r2SCAN predicts that the (110) surface plane of chalcopyrite CdSiSb₂ has a γ_surf of 0.5 J/m².

HSE06 gives MgHgSe₂ (I4̄2d) a theoretical lowest direct bandgap of 1.65 eV and a theoretical E_g^SOC of 1.54 eV.

r2SCAN predicts that LiCaFeAs₂ (Cccm) has a crystal density of 4.38 g/cm³, an energy above the lowest-energy combination of other phases of 48 meV/atom, an atomization energy per atom of 3.58 eV atom⁻¹ and a total DOS at the Fermi energy of 0.13 per eV per atom.

G0W0 from r2SCAN, with spin-orbit coupling where it matters, averaged at 300 K, over all directions predicts that Ga₂GeSe (I4̄2d) has a G0W0 avg. electron mass m* of 0.07 mₑ.

HSE06 predicts that Bi6O6TeBr4 (Amm2) has a theoretical bandgap energy of 0.9 eV.

PBEsol predicts that KCaHS (R3m) has a bulk elastic modulus of 25 GPa.

HSE06 predicts that HgIn₂S₂ (P3̄m1) has a net spin moment of 0.0 Bohr magnetons per atom.

r2SCAN predicts that C14 Laves phase Mg₂Cu₃Si has a formation energy from the elements of -0.2 eV atom⁻¹.

r2SCAN+rVV10 gives the (100) surface plane of WSe₂ (C2/m) a γ_surf of 0.2 J/m².

r2SCAN+rVV10 gives Hf3Se4 (P63/mmc) a ratio of the second-largest to the largest principal plasma energy of 1, a planar-surface α_s of 59 %, a light transmittance τ_v of a layer of thickness 10 nm under daylight illumination of 45 %, a quasi-static Q_LSPR (−ε_1/ε_2) at 633 nm of 0.00, a R(633 nm) of 30 % and a polarised reflectance contrast ΔR at 633 nm of 1 points.

r2SCANh predicts that BaZnOS (Cmcm) has a net spin moment of 0.0 Bohr magnetons per atom.

r2SCAN predicts that the (01-15) surface of Ti4SiC3 (R-3m) has a work function Φ of 3.7 eV.

r2SCAN gives In₃SnSi₄O₁₄ (P2) a formation energy from the elements of -2.4 eV atom⁻¹.

r2SCAN gives Be₃Si₃O₆N₂ (R3) a crystal density of 3.00 g/cm³, an energy above the lowest-energy combination of other phases of 72 meV/atom and an atomization energy per atom of 6.23 eV atom⁻¹.

r2SCAN predicts that KV6S8 (P-3) has a volume per atom of 18 Å^3/atom.

r2SCAN predicts that the (001) surface of SrMgMo4O14 (P-1) has a γ_surf of 0.2 J/m².